Calculated properties

* Mg₇VO₈ (space group Fm3̄m): r2SCAN+U shear modulus 130 GPa, Young's modulus 311 GPa
* La₃Ag₃Bi₄ (space group I4̄3d): r2SCAN+rVV10 shear modulus 36 GPa, Young's modulus 91 GPa
* ZnBe₃Te₄ (space group P4̄3m): r²SCAN shear modulus 37 GPa, Young's modulus 90 GPa
* HfNbBi2 (space group Amm2): r2SCAN+D4 shear modulus 56 GPa, Young's modulus 142 GPa
* Y₂S₃ (space group Pnma): r2SCAN+rVV10 shear modulus 43 GPa, Young's modulus 110 GPa
* LaB3O6 (space group R3): r²SCAN shear modulus 107 GPa, Young's modulus 265 GPa
* Sc8C3P4 (space group R-3m): r²SCAN shear modulus 59 GPa, Young's modulus 151 GPa
* CuGaGe₂P₄ (space group P4̄2m): r2SCAN+rVV10 shear modulus 59 GPa, Young's modulus 146 GPa